DFT results

Q: What does PBE0-D3(BJ)//ωB97X-D3(BJ) give for gaseous HtBu-amd (name: N,N'-di-tert-butylacetamidine)?
A: The vertical ionization energy is 7.67 eV and the adiabatic ionization energy is 7.18 eV.

Q: What does PBE0-D3(BJ) give for the gas-phase reaction PMe → P + Me?
A: The P-C distance to the leaving ligand in the reactant is 1.833 Å, the total Wiberg-Mayer bond order to the leaving ligand is 1.06, the relaxed force constant of the bond that breaks is 285 N/m, the Bader charge on the leaving ligand in the reactant is -0.49 e and the electronic dissociation energy to unrelaxed fragments is 323 kJ/mol.

Q: What does r2SCAN on r2SCAN+rVV10 geometries give for Ta in place of Al at the 180° domain wall on (10-10) in wurtzite AlN (the zigzag inversion boundary IDB*, charge +2, one defect per 93 Å² of wall) (remark: not checked against measurements; uncorrected for its images' field, which can attract the wall)?
A: The binding energy to the wall (positive if they attract) is 0.106 eV and the size of its energy difference between the two domains is 0.000 eV.

Q: What does transition-state theory on rev-vdW-DF2//r2SCAN+rVV10 give for the reaction O-H* + HfCpCl3 → O-HfCl3* + CpH (HfCpCl3 = trichloro(cyclopentadienyl)hafnium) at a full inhibitor layer of acetic acid (bound by AcOH + OH* → C2H3O2* + H2O; 3.4 per nm²) on a-SiO₂ (4.1 OH/nm²) (1.45 nm² cell, gas at 10 Pa) (remark: not checked against measurements; one patch of a glass that a learned potential made; the slab has a lower form; with estimated vibrations)?
A: The log10 of the rate constant of the reaction from the adsorbed state in s⁻¹ (250 °C) is -9.8.

Task: estimate the r2SCAN-D4//ωB97X-D3(BJ) result for gaseous GaMe2(OEt) (name: ethoxodimethylgallium) (remark: not checked against measurements; the ion is at best metastable).
Answer: adiabatic electron affinity 0.14 eV and anion vertical detachment energy 1.02 eV

Q: What does RPBE ΔSCF on r2SCAN+rVV10 geometries give for a C atom (in C5H5; bonded to H and 2 C, and to Pt of the surface; one of 5 alike) of the adsorbed product of the step RuCp2 → Ru(C5H5)* + C5H5* on bare Pt(111) (coverage 0.94 per nm²) (remark: its lab check passed, but had no case like this; the program warned about the relaxation's electronic state; the product may have lower forms)?
A: The core-level C 1s binding energy (from the Fermi level, calibrated to one measured line) is 284.36 eV.

Q: What does HSE06 give for interstitial chromium in β-Si₃N₄ (in the lowest form on its migration path) (remark: not checked against measurements)?
A: The relaxation volume (charge +2, Fermi level at the valence band top) is 2.4 Å³ and the relaxation volume (charge +2, Fermi level at the conduction band bottom) is 6.8 Å³.

Q: What does PBE0-D3(BJ)//ωB97X-D3(BJ) give for the gas-phase reaction Hf(CH3O)(MeCp)2(CH3) + Si(NH2)4 → Hf(MeCp)2(CH3)(NH2) + Si(NH2)3(OCH3) (second reactant: a molecular model of an amino group; surface modeled: silicon nitride) (remark: not checked against measurements)?
A: The reaction enthalpy at 298 K is 18.2 kJ/mol.